clean TiN(100) surface, reaction C2H3O2* + H2O → AcOH + OH* at a full inhibitor layer of acetic acid (bound by AcOH → C2H3O2* + ½ H2; 5.6 per nm²), 1.78 nm² cell, gas at 10 Pa; transition-state theory on r2SCAN+rVV10 (remark: this method missed its lab check on layers' densities and losses; a higher saddle may lie on the way; the saddle may be that of another motion; the top comes before the co-reactant splits); Arrhenius Ea of the reaction from the adsorbed state at 250 °C 1.35 eV; lg(A/s⁻¹) for the forward reaction of the adsorbed reactant, T = 250 °C 12.7; log10 of the rate constant from the adsorbed state in s⁻¹ at 250 °C -0.3; log10 of the rate constant of the reverse reaction in s⁻¹ at 250 °C 11.5; log10 of the reaction probability at 250 °C -12.7
the gas-phase protolysis AlH(CH3)2 + HCl → AlH(CH3)Cl + CH4; transition-state theory with Eckart tunneling on ωB97M-V//ωB97X-D3(BJ) (remark: this method missed its lab check on rates); common logarithm of the limiting high-pressure reaction probability per collision at 100 °C -4.2; common logarithm of the limiting high-pressure reaction probability per collision at 200 °C -4.1; common logarithm of the limiting high-pressure reaction probability per collision at 300 °C -4.0; common logarithm of the limiting high-pressure reaction probability per collision at 400 °C -3.9
amorphous SiO2 with 4.1 OH per nm², reaction O-H* + Hf(MeCp)2Me(OMe) → O-Hf(MeCp)2Me* + MeOH (Hf(MeCp)2Me(OMe) = methoxo(methyl)bis(methylcyclopentadienyl)hafnium), 1.45 nm² cell, gas at 10 Pa; transition-state theory on r2SCAN+rVV10 (remark: this method missed its lab check on sticking probabilities; one patch of a glass that a learned potential made; the reference surface relaxed to a lower form; the slab has a lower form); log10 of net reaction events per site per second at 150 °C, disregarding competing reactions 1.9; log10 of net reaction events per site per second at 250 °C, disregarding competing reactions 1.8; log10 of net reaction events per site per second at 350 °C, disregarding competing reactions 0.8; log10 of net reaction events per site per second at 450 °C, disregarding competing reactions 0.0
a 5-atom Cu cluster on β-Si3N4(10-10) with 4.5 NH2 and 4.5 NH per nm², lowest form found, unreacted with the surface; rev-vdW-DF2 (remark: the same calculation in r2SCAN+rVV10 missed its lab check; may include a change of the surface itself); binding energy per atom relative to isolated adatoms (positive = bound) 1.21 eV
single Y atom adsorbed on unsupported monolayer h-BN with an O-substituted B vacancy (3 rim sites occupied by O); r2SCAN+rVV10 (remark: not checked against measurements); trans-sheet penetration energy barrier measured from the as-landed position 2.33 eV
amorphous In-Zn oxide (In:Zn = 1:3), O atom (neighbours Zn at 1.90 Å (which has 4 O), In at 2.12 Å (5 O), Zn at 2.17 Å (5 O), In at 2.18 Å (6 O)), defect-free, quenched sample 3; HSE06 ΔSCF on r2SCAN geometries (remark: not checked against measurements; a learned potential made the glass); core-electron binding energy shift ΔCEBE of O 1s from the O mean in the defect-free film 0.26 eV
wurtzite GaN (P63mc), Cr on Ga's site, charge +1, 2 unpaired electrons, no free-carrier scattering, 1e20 defects/cm³; HSE06 (partly with r2SCAN force constants) + T-matrix and Boltzmann transport (remark: the same calculation in r2SCAN missed its lab check on dopants that give free carriers; the defect's scattering is probably a little low; leaves out scattering by the defect's spin or reorientation; the change in the bonds probably reaches beyond the atoms calculated; from a small supercell, whose images affect the defect strongly); average inverse relaxation time for phonon-defect scattering at 1 THz (force-constant change ΔK only) 0.0067 ns⁻¹; average inverse relaxation time for phonon-defect scattering at 1.5 THz (force-constant change ΔK only) 0.037 ns⁻¹; average inverse relaxation time for phonon-defect scattering at 2 THz (force-constant change ΔK only) 0.13 ns⁻¹; average inverse relaxation time for phonon-defect scattering at 3 THz (force-constant change ΔK only) 0.73 ns⁻¹; average inverse relaxation time for phonon-defect scattering at 4 THz (force-constant change ΔK only) 2.9 ns⁻¹; average inverse relaxation time for phonon-defect scattering at 6 THz (force-constant change ΔK only) 14 ns⁻¹
adatom of Sn on free-standing puckered monolayer SnSe; dielectric-dependent range-separated hybrid r2SCAN (remark: such values missed their lab check); (+2/+1) CTL above the VBM 0.87 eV; (+2/+1) CTL below the CBM 1.32 eV; ε(+2/+1) − E_vac -4.21 eV; (+1/0) CTL above the VBM 0.99 eV; donor ionization energy (+1/0) 1.20 eV; ε(+1/0) − E_vac -4.09 eV